[r2SCAN+rVV10] Sn₂Ge₂TeSe₃, two-dimensional (2D) nanosheet: mixing energy relative to isostructural SnGeSe₂ and SnGeTe₂ sheets = 29.45 meV per atom